Calculated properties

At the r²SCAN+rVV10 level, LuGaO3 (P63cm) shows a max. k_t² of 0.0 %, a d33,max of 0.361 pC/N, a maximum longitudinal piezoelectric constant e33 of 0.10 C/m², a largest transverse piezoelectric stress coefficient e31,f of a film clamped in plane of 0.11 C/m², a g33,max of 3.5 mV m/N and a maximum piezoelectric energy-harvesting FOM (e31,f)²/(ε_0ε_r) of 0.1 GPa.

At the Boltzmann equation in r²SCAN+rVV10 level, Mg4Te3S (P-4m2) (temperature: 600) shows a r2SCAN BTE mode-averaged phonon linewidth normalized by frequency at 600 K of 2.58 %.